hydroxylated monoclinic HfO2(001), with 7.6 bridging OH per nm², after adsorbing 7.6 HCl per nm², 1.05 nm² cell; r2SCAN+rVV10 (remark: from a provisional projection); ⟨ICOHP⟩ of H–O bonds, added H bound to 1 O: -9.11 eV; mean BO(H–O) by ICOBI, added H bonded to 1 O: 0.75
HBr-treated amorphous InGaZnO4 (bare before treatment, 7.7 HBr/nm² adsorbed), 1.16 nm² cell; r2SCAN+rVV10 (remark: a rebuilt layer, which a real surface needn't reach; from a provisional projection; one patch of a glass that a learned potential made); ⟨ICOHP⟩ of H–O bonds, added H bound to 1 O: -9.14 eV; mean BO(H–O) by ICOBI, added H bonded to 1 O: 0.75
F-terminated α-cristobalite SiO2(101) surface (4.9 F/nm²) after adsorption of 1.2 HF molecules per nm², 1.63 nm² cell; r2SCAN+rVV10 (remark: a rebuilt layer, which a real surface needn't reach; from a provisional projection); ⟨ICOHP⟩ of H–O bonds, added H bound to 1 O: -9.33 eV; mean BO(H–O) by ICOBI, added H bonded to 1 O: 0.80
initially clean (0001) facet of α-phase Al2O3 with HF adsorbed to a surface density of 5.1 × 10¹⁴ molecules/cm², 1.37 nm² cell; r2SCAN+rVV10 (remark: a rebuilt layer, which a real surface needn't reach; from a provisional projection); ⟨ICOHP⟩ of H–O bonds, added H bound to 1 O: -9.26 eV; mean BO(H–O) by ICOBI, added H bonded to 1 O: 0.78